monoclinic Ga₅AlP₄As₂ (Cm) ((100) in-plane biaxial strain of -4.5%) was studied in DFT (PBEsol), where its longest As bond length in the first coordination shell equals 2.402 angstrom and its relative change in the (100) interplanar spacing equals 4.023 %.